Computed values

Crystal; Symmetry; System; Method; Vacuum work function [eV]
EuPt4In; F-43m; (111) surface, ending in 3 Pt over In; DFT (r2SCAN); 4.8